Ba2Au2STeF2 [P4mm, no. 99]
functional: r2SCAN
computed E_g: 1.0 eV